DFT results

Compound; Space group; Theory; Result
NdFe₁₂B₆; #166; DFT-r2SCAN; "volumetric mass density 7.25 g/cc; E_hull (compound itself excluded from the hull) 67 meV/atom; total density of states (TDOS) at EF 0.58 per eV per atom"
ScO₂; #12; DFT-HSE06; theoretical min. direct gap 5.53 eV
Bi2Sb2S3; R-3m; optB86b-vdW; formation energy per atom -0.28 eV per atom
Fe5Ge2; R-3m; r²SCAN+rVV10; bulk modulus B 157 GPa
LaMg2Pd; Cmcm; DFT-r2SCAN; "volumetric mass density 5.13 g/cc; E_hull (compound itself excluded from the hull) -29 meV/atom; cohesive energy of the solid 3.40 eV per atom; total density of states (TDOS) at EF 0.52 per eV per atom"
Ca₃Pd₄P₄; #71; DFT-r2SCAN; "volumetric mass density 5.82 g/cc; E_hull (compound itself excluded from the hull) 75 meV/atom; cohesive energy of the solid 4.27 eV per atom; total density of states (TDOS) at EF 0.44 per eV per atom"
NaZnP; P4/nmm; DFT-r2SCAN; net spin moment 0.00 μB/atom
Mg3Zn; P63/mmc; DFT-r2SCAN; formation energy per atom -0.03 eV per atom